Computed values

crystal & symmetry & case & method & result \\
\hline
PbGeTe$_{2}$ & #8 & - & HSE06 hybrid DFT & calculated VBM–CBM gap 1.06 eV \\
Cs$_{2}$Hg$_{3}$Te$_{4}$ & #132 & non-spin-polarized & r²SCAN+rVV10 & formation energy -0.59 eV/atom \\
K$_{2}$PdBr$_{6}$ (potassium hexabromopalladate) & #225 & - & r²SCAN+rVV10 & crystallographic density D$_{x}$ 4.18 g cm⁻³; E$_{coh}$ 2.79 eV/atom \\
Li$_{2}$MgSiO$_{4}$ (lithium magnesium orthosilicate) & #7 & - & r2SCAN meta-GGA & net magnetic moment μ 0.00 μB per atom \\